DFT results

Within r2SCAN with HSE06 band edges, phosphorus replacing oxygen in sinoite (Si2ON2) (remark: an unsure finite-size correction; the host's gap may be too narrow; this method missed its lab check) is found to have a (+2/+1) defect level above the top of the valence band of 0.63 eV and a (+2/+1) defect level below the bottom of the conduction band of 5.99 eV.